Computed values

Compound; Space group; Theory; Remark; Formation energy from the elements [eV atom⁻¹]
rhombohedral Ti3Ag3Ir2; No. 166; SevenNet-l3i5 (machine-learned potential); -; -0.1
monoclinic V6Fe11B5; No. 12; PBE; -; -0.2
trigonal VCrMo2C2N2; No. 164; r²SCAN; -; -0.4
rhombohedral NiGaGe2O6; No. 146; PBEsol; -; -1.4
monoclinic MgBe2S3; No. 9; SCAN; doubtful: it includes the strain energy of another functional's geometry; -1.3
MgSrCaFeO6; F-43m; PBEsol; -; -1.9
CsNdO2; R-3m; PBEsol; -; -2.6
NbW3NiSi7; Pmm2; r²SCAN; doubtful: it includes the strain energy of another functional's geometry; 0.2